crystal & symmetry & functional & mean atomic volume [Å³/atom] \\
\hline
C2H6N10S2 & P-1 & PET-OMat-S+D3(BJ) (machine-learned potential) & 10.6 \\